First-principles data

HSE run on wurtzite zinc(II) oxide, Ag incorporated on the Zn sublattice (Ag_{Zn}), charge 0, spin 1/2, about C3v symmetry, nucleus: Ag with 4 O at 2.08 to 2.21 Å, part of the defect and with the most spin (remark: transition-metal guests' couplings missed their lab check; the orbital term is left out, and may be large) finished: isotropic hyperfine coupling constant of ¹⁰⁷Ag = 103 MHz, (A_∥ − A_iso)/2 for ¹⁰⁷Ag = -33.9 MHz
r2SCAN on HSE06 geometries run on α-quartz silicon dioxide (P3_221, trigonal), Ag incorporated on the Si sublattice (Ag_{Si}), charge -2, spin 1/2, about C2 symmetry, nucleus: Ag with 4 O at 1.98 to 2.19 Å, part of the defect and with the most spin (remark: transition-metal guests' couplings missed their lab check; the orbital term is left out, and may be large) finished: isotropic hyperfine coupling constant of ¹⁰⁷Ag = -42.9 MHz, (A_∥ − A_iso)/2 for ¹⁰⁷Ag = -34.1 MHz